{"formula": "monoclinic hafnium dioxide", "sg": "P21/c", "case": "Cu-for-Hf substitution, -1 charge state, S = 1, near-C1 symmetry", "xc": "r²SCAN on HSE06 geometries", "remark": "the ground state is unsure", "total spin population on the Cu atoms [electrons]": 0.98, "total spin population on the Hf atoms [electrons]": 0.01, "total spin population on the O atoms [electrons]": 1.02}
{"formula": "wurtzite ZnO", "sg": "P63mc", "case": "Cu on Zn's site next to a vacancy of Zn, charge 0, spin 3/2, about C1 symmetry", "xc": "r²SCAN on HSE06 geometries", "remark": "another electronic state than HSE06's; sensitive to the k-mesh", "total spin population on the Cu atoms [electrons]": 0.90, "total spin population on the O atoms [electrons]": 1.94, "total spin population on the Zn atoms [electrons]": 0.16}